DFT results

ordered Na0.5Li1.5BF5 (C2/m), -0.5% biaxial strain in the (001) plane; HSE06 hybrid DFT; lowest zone-centre optic mode frequency (negative when imaginary) -100.5 cm⁻¹